Calculated properties

At the ωB97X-D3(BJ) level, the gas-phase protolysis Co(EtCp)2 + HCl → Co(EtCp)Cl + EtCpH (EtCpH: 1-ethylcyclopentadiene) shows a reaction entropy ΔSr (298 K, 1 bar) of 83.6 J/(mol K) and a zero-point energy difference (products minus reactants) of 7.7 kJ/mol.

At the ωB97X-D3(BJ) level, the gas-phase formation of SiFI3 and HF from SiF2I2 and HI by protonolysis shows a reaction entropy ΔSr (298 K, 1 bar) of -8.5 J/(mol K) and a zero-point energy difference (products minus reactants) of 4.9 kJ/mol.